Simulation summary

Formula	Symmetry	Case	Functional	Remark	Result
hydrogenated amorphous silicon carbide (SiC:H) with 42% H (modelled as Si40C44H60)	-	reaction Si-H + HCl → Si-Cl + H2 of one molecule with one Si-H bond, at one 1.48 Å bond picked as typical, with the attacked Si bonded to H at 1.48, C at 1.85, C at 1.87 and C at 1.89 Å, and the leaving H to 1 Si	rev-vdW-DF2 on r2SCAN+rVV10 geometries	the same calculation in r2SCAN+rVV10 missed its lab check on reaction energies; the glass is a bond-switching model	E(reacted glass) + E(gas-phase by-product) − E(pristine glass) − E(gas-phase reactant) -0.56 eV
gaseous Mn(tfac)2	-	tfac: trifluoroacetylacetonato	PBE0-D3(BJ)	-	Mn-O bond length (central atom to ligand) 2.025 Å; q_IAO of the central Mn 1.42 e; Q_Bader of the central Mn 1.55 e
gaseous Mo(acac)2	-	name: bis(acetylacetonato)molybdenum	ωB97M-V without VV10//ωB97X-D3(BJ)	-	net dipole moment 0.00 D
COH* dissociation to CO* + H* at the (111) surface of molybdenum	-	-	harmonic transition-state theory on rev-vdW-DF2	this method missed its lab check on barriers	log10 of the forward rate constant in s⁻¹ at 200 °C 10.9; log10 of the forward rate constant in s⁻¹ at 300 °C 11.4; log10 of the forward rate constant in s⁻¹ at 400 °C 11.7; 300 °C reverse rate constant per site at unit coverages, log10(k/s⁻¹) 1.7
the gas-phase dissociation AuCl(CNMe) → AuCl + CNMe	-	CNMe: methyl isocyanide	CCSD(T)//ωB97X-D3(BJ)	not checked against measurements	BDE(0 K) 2.82 eV
monoclinic ZrHfO4	Pc, #7	V_Hf defect, polar orthorhombic phase, Hf and Zr in alternate (001) planes, charge -3, spin 1/2, about C1 symmetry, nucleus: Zr with 7 O at 2.03 to 2.31 Å, 4.14 Å from the atom with the most spin	hybrid DFT (HSE06)	this charge is never the stable one; the isotropic part lacks core polarization	⁹¹Zr anisotropic hyperfine coupling constant b (A∥ = a + 2b) -3.26 MHz
GaSb	-	Mo_Ga defect, with the pure elements as reservoirs	rev-vdW-DF2 with HSE06 band edges	an unsure finite-size correction; not checked against measurements	formation energy with the Fermi level at midgap 3.20 eV; equilibrium charge state for a mid-gap Fermi level -1 e
monoclinic HfO2	P21/c	Te on O's site, on the O site with 4 Hf neighbours at a mean 2.20 Å, net spin 0 μB at charge +6 and 1 μB at charge +5	hybrid DFT (HSE06)	it has rearranged away from the named sites; one charge is never the lowest (negative U); an unsure charge correction	generalized coordinate change ΔQ, charge states +6/+5 6.73 amu^½ Å; largest atomic displacement between the +6 and +5 charge states 1.00 Å
amorphous Si3N4, surface groups: 4.3 NH2/nm² + 4.3 NH/nm²	-	reaction N-H* + Ta(NtBu)(NMe2)3 → N-Ta(NHtBu)(NMe2)3* (Ta(NtBu)(NMe2)3 = (tert-butylimido)tris(dimethylamido)tantalum), 1.16 nm² cell, gas at 10 Pa	transition-state theory on ωB97M-V//r2SCAN+rVV10	r2SCAN+rVV10 missed its lab check on sticking probabilities; crowded by its periodic images; its edge-sharing tetrahedra may be unusually reactive; one patch of a glass that a learned potential made; the product can fall back, so it assumes a further step that takes 1 s; the slab has a lower form; with estimated vibrations	base-10 logarithm of the per-site net rate in s⁻¹ at 150 °C, assuming no competing reactions 0.7; base-10 logarithm of the per-site net rate in s⁻¹ at 250 °C, assuming no competing reactions -2.7; base-10 logarithm of the per-site net rate in s⁻¹ at 350 °C, assuming no competing reactions -5.0; base-10 logarithm of the per-site net rate in s⁻¹ at 450 °C, assuming no competing reactions -6.7
AlN(0001) slab in which three of every four top aluminum atoms carry NH2 and the fourth carries NH3	-	reaction N-H* + SiMe2(NMe2)2 → N-SiMe2(NMe2)* + HNMe2 (SiMe2(NMe2)2 = bis(dimethylamino)dimethylsilane), 1.00 nm² cell, gas at 10 Pa	transition-state theory on r2SCAN+rVV10	this method missed its lab check on sticking probabilities; includes a surface proton's move; the polar slab has an unscreened field	base-10 logarithm of the per-site net rate in s⁻¹ at 150 °C, assuming no competing reactions -28.5; base-10 logarithm of the per-site net rate in s⁻¹ at 250 °C, assuming no competing reactions -24.0; base-10 logarithm of the per-site net rate in s⁻¹ at 350 °C, assuming no competing reactions -20.9; base-10 logarithm of the per-site net rate in s⁻¹ at 450 °C, assuming no competing reactions -18.6
low quartz (SiO2)	-	Na_i defect, net spin 0 μB at charge +1 and 1 μB at charge 0	DD-r2SCAN	one charge is never the lowest (negative U); from an extrapolated curve; such values missed their lab check	relaxation energy in charge state 0, from the equilibrium geometry of charge state +1 3.55 eV
bare TiSi2 (C54) (001)	-	reaction Hf(OiPr)4 → Hf(OiPr)3* + OiPr* (with further changes of bonds; Hf(OiPr)4 = tetraisopropoxohafnium), 1.57 nm² cell	optB88-vdW//r2SCAN+rVV10	not checked against measurements; other bonds change too; the slab has a lower form	reaction energy before product desorption, relative to the separated reactants -3.86 eV